| Formula | Space group | Case | Method | Remark | Result |
|---|---|---|---|---|---|
| RbNiC2N2Br | I4/mmm | neutral Rb vacancy, 28-atom cell, from the pure elements | DFT (r2SCAN) | - | formation enthalpy 4.22 eV |
| L12 NbRu3 | Pm-3m, #221 | Ir dopant on a Nb site (Ir(Nb)), 1 in 8 | AM05 | - | DOS near E_F (about ±0.4 eV) 1.069 states/eV per atom |
| SnPt2SSe5 | Cm | - | r2SCAN+D3(BJ) | - | cell parameter a 19.26 Å; lattice parameter b 3.722 Å; c-axis length 5.693 Å; theoretical density 7.613 g cm⁻³; mean nearest-neighbour distance 2.495 Å; lattice parameter β (conventional cell) 90.58 degrees |
| Hf6NiSe2 | P31m, #157 | neutral interstitial H atom (H(i)), 27-atom cell | DFT (PBEsol) | - | DOS near E_F (about ±0.4 eV) 0.588 states/eV per atom |
| Pt2S2SeTe | Cm, #8 | Cr dopant on a Pt site (Cr(Pt)) (next to 1 S, 2 Se and 3 Te), 1 in 12 | rVV10 | - | substitutional energy 0.11 eV |
| Nb3Ru | Pm-3n | neutral Ru vacancy, 32-atom cell | DFT (PBEsol) | - | DOS near E_F (about ±0.4 eV) 0.878 states/eV per atom |
| fcc cobalt metal | - | (111) surface plane, 4.0 Å film | DFT (r2SCAN) | - | DOS near E_F (about ±0.2 eV) 0.588 states/eV per atom; near-E_F spin polarization -55.34 %; highest spin moment of any atom 1.980 μB; μ_orb of the most magnetic element 0.086 μB |
| Li3LaAt6 | C2, #5 | neutral Li vacancy (V(Li)) (site 2 of 3), 30-atom cell | DFT (PBEsol) | doubtful: the moment doesn't fit the electron count, so bands are partly filled on this k-mesh | net μ_spin per cell 0.617 μB; highest spin moment of any atom 0.081 μB |
| cubic titanium trialuminide | - | Co dopant on a Ti site (Co(Ti)), 1 in 8 | hybrid DFT (HSE06) | - | substitutional energy 1.62 eV |
| Ba2ThAg2Se5 | C2/m, #12 | - | DFT (r2SCAN) | - | effective mass of electrons 0.54 m_0 |
| TaPtSSe3 | P3m1 | neutral H interstitial, 24-atom cell, from the pure elements | PET-MAD-S 1.6 (machine-learned potential) | doubtful: it includes the strain energy of another functional's geometry | formation enthalpy 0.40 eV |
| TiP2O6F2 | P-3, #147 | - | r2SCAN+D3(BJ) | doubtful | effective mass of electrons 2.51 m_0 |
| Ruddlesden–Popper Sr3Ti2O7 | - | Ir dopant on a Sr site (Ir(Sr)) (9-fold site), 1 in 12 | BLYP | - | net μ_spin per cell 1 μB; highest spin moment of any atom 0.653 μB |
| BaHfSe3 | Cmcm | (001) surface, 7.8 Å film | DFT (r2SCAN) | - | ionisation energy 4.62 eV |
| dihafnium silicide | P-62m, #189 | - | hybrid DFT (HSE06) | - | K_0 146 GPa |
| MgPd5Al4 | P4/mmm, #123 | (110) surface plane, 4.3 Å film | DFT (r2SCAN) | - | workfunction 4.57 eV |
| CaLa9Y2 | P4/mmm, #123 | neutral native Ca interstitial (Ca(i)), 24-atom cell, from the pure elements | DFT (r2SCAN) | - | formation enthalpy 0.77 eV |
| InGa3S4 | Cm | - | PET-OMat-S+D3(BJ) (machine-learned potential) | - | isotropic shear modulus μ (Hill approximation) 20.73 GPa; Young's modulus E in the Hill approximation 51.45 GPa; highest Gamma-point phonon wavenumber of the calculated cell 346.9 cm^-1; excess enthalpy over a mechanical mixture of P63/mmc GaS and P63/mmc InS 18.57 meV per atom; Voigt-Reuss-Hill Poisson ratio ν_VRH 0.241 |
| K2NaCrH6 | Fm-3m, #225 | neutral H vacancy (V(H)), 30-atom cell | DFT (r2SCAN) | - | average outward movement of the atoms coordinating the defect site 0.053 Å; largest atomic shift in the host crystal 0.108 Å |
| θ-aluminum(III) oxide | C2/m, #12 | Re dopant on an Al site (Re(Al)) (4-fold site), 1 in 12 | hybrid DFT (HSE06) | doubtful: a label or description may not fit the structure that was computed | mean distance between the dopant and its 4 nearest neighbours 2.020 Å |
| La2VAsO8 | I-4m2 | - | DSH | - | median energy of optical excitations 12.10 eV |
| Ti4RhCo | P4/mmm, #123 | - | SevenNet-l3i5 (machine-learned potential) | - | elastic stiffness constant C44 34.25 GPa; Voigt-Reuss-Hill Poisson ratio ν_VRH 0.391; polycrystalline P-wave velocity 5.665 km s⁻¹; aggregate shear-wave velocity V_S 2.395 km s⁻¹; θ_D from elastic constants 326.2 K |
| scheelite-type CaMoO4 | I41/a | V substituting for Ca, 1 in 8 | DFT (r2SCAN) | doubtful: two programs disagree under PBEsol | highest spin moment of any atom 2.251 μB |
| Fe3Al4 | C2/m | neutral Fe vacancy (next to 8 Al and 4 Fe), 42-atom cell | DFT (r2SCAN) | - | DOS near E_F (about ±0.4 eV) 0.404 states/eV per atom; near-E_F spin polarization -33.68 %; net μ_spin per cell 32.31 μB; highest spin moment of any atom 2.304 μB |